With HSE06-D3(BJ)//r2SCAN+rVV10, we obtain for the reaction C8H11O3Si* + H2O → C8H12O3Si + OH* at a full inhibitor layer of trimethoxy(phenyl)silane (bound by SiPh(OMe)3 + H* → SiC8H11O2* + CH4O; 2.5 per nm²) on amorphous HfO2 with 6.7 OH/nm² (1.19 nm² cell) (remark: r2SCAN+rVV10 missed its lab check on layers' densities and losses; a higher saddle may lie on the way; an unconfirmed saddle; one patch of a glass that a learned potential made) a transition-state energy relative to the adsorbed state of 1.12 eV and an E_TS relative to the separated reactants of 0.50 eV.
With optB88-vdW//r2SCAN+rVV10, we obtain for the reaction [C4H9S]* + Y(MeCp)3 → MeCp* + [C4H9S]Y(MeCp)2 (Y(MeCp)3 = tris(methylcyclopentadienyl)yttrium) at a full inhibitor layer of butanethiol (bound by BuSH → C4H9S* + ½ H2; 5.6 per nm²), less one molecule per cell, on bare TiN(100) (1.78 nm² cell) (remark: not checked against measurements; from a constrained structure, not a true saddle; its electronic state is in doubt; the reference layer relaxed to a lower form) a transition-state energy relative to the adsorbed state of 4.49 eV.
Calculations on the reaction WCl4* + H2 → WHCl3* + HCl on methylated amorphous SiO2 (a model of SiOCH), with 2.8 Si-CH3 and 1.4 OH per nm², carrying the product of O-H* + WCl5 → O-WCl4* + HCl (1.45 nm² cell) with rev-vdW-DF2//r2SCAN+rVV10 (remark: not checked against measurements; one patch of a glass that a learned potential made; the reference surface relaxed to a lower form; the slab may have a lower form) yield a transition-state energy relative to the adsorbed state of 1.00 eV, an E_TS relative to the separated reactants of 0.98 eV, an adsorbed-product state energy with respect to the isolated reactants of 0.70 eV, a reaction energy from the separated reactants to the separated products of 1.02 eV and a desorption energy of the gaseous by-product of 0.32 eV.